{"compound": "a-InGaZnO4 with OH coverage of 6.9 nm⁻²", "system": "surface Ga atom (bonded to 3 O, and to N of the adsorbate; 1.0 Å below the adsorbate-free surface's top heavy atom) beside reacted Ta(NMe2)5 (turned into C10H31N5Ta (with H from the slab, on Ga and O)), surface coverage 0.86 nm⁻²", "method": "HSE06 ΔSCF on r²SCAN+rVV10 geometries", "remark": "its lab check passed, but had no case like this; one small patch, and a learned potential made the glass; the surface is metastable, as it has a lower form; its calibration, in a metal, may not carry over; other products may be lower", "Ga 2p3/2 BE (vs. E_vac of the adsorbate-free surface, one-point calibration to experiment) [eV]": 1122.18}
{"compound": "bare (110) face of GaAs", "method": "r²SCAN ΔSCF on r²SCAN+rVV10 geometries", "remark": "its calibration, in a metal, may not carry over", "Ga 2p3/2 binding energy (interior line, about 4 Å deep, referenced to the vacuum level, calibrated to one measured line) [eV]": 1121.82, "As 3d5/2 binding energy (interior line, about 4 Å deep, referenced to the vacuum level, calibrated to one measured line) [eV]": 45.70}
{"compound": "bare (10-10) face of GaN", "system": "surface Ga atom (bonded to 3 N, and to S of the adsorbate; 0.1 Å above the adsorbate-free surface's top heavy atom) beside reacted EtSH (split into C2H5S (on Ga) and H (on N)), surface coverage 1.01 nm⁻²", "method": "HSE06 ΔSCF on r²SCAN+rVV10 geometries", "remark": "its lab check passed, but had no case like this; its calibration, in a metal, may not carry over; other products may be lower", "Ga 2p3/2 BE (vs. E_vac of the adsorbate-free surface, one-point calibration to experiment) [eV]": 1121.83}